First-principles data

r2SCAN+U+rVV10 gives CsNpVCl6 (P312) an E_f of -2.09 eV atom⁻¹.
r2SCAN+rVV10 predicts that C16H17ClN2O3 (P-1) has an E_f of -0.24 eV atom⁻¹.
DFT-r2SCAN gives Pd2CuAu (P4/mmm) an E_f of -0.10 eV atom⁻¹.
DFT-r2SCAN gives CuHg2F8 (C2/m) an E_f of -1.48 eV atom⁻¹.
r2SCAN+rVV10 predicts that ZnInAsTe (R3m) has an E_f of -0.44 eV atom⁻¹.
DFT-r2SCAN gives SrCa2In2Ge (Cmcm) an E_f of -0.61 eV atom⁻¹.
r2SCAN+rVV10 predicts that Sr3Al2As4 (Pnnm) has an E_f of -1.15 eV atom⁻¹.
r2SCAN+rVV10 gives C13H11N3O3S (C2) an E_f of -0.11 eV atom⁻¹.
r2SCAN+U gives K2PbNiF6 (Pmmn) an E_f of -2.65 eV atom⁻¹.
DFT-r2SCAN gives Y2NiRh3As4 (P-4m2) an E_f of -0.89 eV atom⁻¹.
r2SCAN+rVV10 gives RbAgCaCl4 (P21/m) an E_f of -2.01 eV atom⁻¹.
r2SCAN+U+rVV10 gives Cs3Mo2Br9 (P63/mmc) an E_f of -1.47 eV atom⁻¹.
DFT-r2SCAN gives La2NiPt (Amm2) an E_f of -0.76 eV atom⁻¹.
DFT-r2SCAN predicts that CaGa2Al6 (P4/mmm) has an E_f of -0.18 eV atom⁻¹.
r2SCAN+rVV10 predicts that Cs2NbI4Br2 (I4/mmm) has an E_f of -1.31 eV atom⁻¹.
DFT-r2SCAN predicts that Zr2Mn3Ru (P63/mmc) has an E_f of -0.28 eV atom⁻¹.